compound & symmetry & case & method & lattice constant a [Å] & lattice constant c [Å] & density [g/cm³] & mean distance to the nearest neighbour [Å] & shortest distance from Co to its first shell of neighbours [Å] & longest distance from Co to its first shell of neighbours [Å] \\
\hline
Co2Pd2Mn & R3m, rhombohedral & (0001) biaxial strain, ε = -2.4% & PBEsol & 2.604 & 31.70 & 10.32 & 2.506 & 2.404 & 2.615 \\